Bi2HfO5SSr (space group P1, triclinic) | MACE-MPA-0 (machine-learned potential) (remark: doubtful: the cell and its end members may not have kept one structure) | alloy formation enthalpy from the R3 parent compounds SrBi2HfO6 and SrBi2HfS6 -21.12 meV atom⁻¹
Bi2HfO2S4Sr (space group P1, triclinic) | r2SCAN meta-GGA (remark: doubtful: two programs disagree under PBEsol) | alloy formation enthalpy from the R3 parent compounds SrBi2HfO6 and SrBi2HfS6 -20.45 meV atom⁻¹